Q: What does r2SCAN give for SmAuGe (space group P6_3mc, hexagonal)?
A: The second-order elastic constant C11 is 186 GPa, the second-order elastic constant C12 is 84.0 GPa, the second-order elastic constant C13 is 72.1 GPa, the second-order elastic constant C33 is 92.1 GPa and the second-order elastic constant C44 is 53.9 GPa.

Task: estimate the r2SCAN+U result for Co(SO4)2 (space group P1, triclinic).
Answer: second-order elastic constant C44 25.7 GPa, second-order elastic constant C55 23.2 GPa, second-order elastic constant C66 18.4 GPa, second-order elastic constant C14 2.9 GPa, second-order elastic constant C15 -2.5 GPa and second-order elastic constant C16 -0.2 GPa

Q: What does r2SCAN+U give for Mo2O3 (space group R-3c, rhombohedral)?
A: The second-order elastic constant C11 is 242 GPa, the second-order elastic constant C12 is 152 GPa, the second-order elastic constant C13 is 183 GPa, the second-order elastic constant C33 is 258 GPa, the second-order elastic constant C44 is 116 GPa and the second-order elastic constant C14 is -25.2 GPa.

Q: What does r2SCAN+U give for Sr3Cr2HfO9 (space group C2, monoclinic)?
A: The second-order elastic constant C46 is -5.3 GPa.